Calculated properties

PET-OMAD-S (machine-learned potential) gives a neutral Ag vacancy defect (VAg) in Y-Sc-Ag-In compound YScAgIn (No. 216) (32-atom supercell, elemental reference states) a defect formation energy of 1.18 eV.

r²SCAN gives neutral antisite Pd on the Hf sublattice (PdHf) in Hf-Pd-Ni-Al compound HfPdNiAl (No. 186) (32-atom supercell, elemental reference states) a defect formation energy of 1.97 eV.